crystal & case & functional & remark & reaction energy E_rxn, non-interacting separate adsorbates [eV] \\
\hline
the reaction CH3CCH* → CH2CCH* + H* on Al/Cu-terminated η2-CuAl(001) (axes b < c < a) & - & RPBE//rev-vdW-DF2 & not checked against measurements & 0.55 \\
CH3CH2OH* → CH3CHOH* + H* on Ru(0001) with 1.3 2,3-dimethylbutadiene molecules per nm² preadsorbed & 1.59 nm² cell, dmbd: 2,3-dimethylbutadiene & optB88-vdW//rev-vdW-DF2 & not checked against measurements & 0.01 \\